Crystal  Space group  Functional  Remark  Enthalpy of mixing ΔH$_{mix}$ from the P$\bar{1}$ end members GaBiV$_{2}$O$_{8}$ and AlBiV$_{2}$O$_{8}$ [meV per atom]
AlGaBi$_{2}$V$_{4}$O$_{16}$  P1, no. 1  LAK  doubtful: it includes the strain energy of another functional's geometry  0.974